Calculations on CaNiTiP₃O₁₂ (No. 161) with HSE06 yield a largest absolute integrated magnetization in any Ni atomic sphere of 1.36 Bohr magnetons.
Calculations on SnMnF₄ (No. 5) with HSE06 yield a largest absolute integrated magnetization in any Mn atomic sphere of 4.25 Bohr magnetons.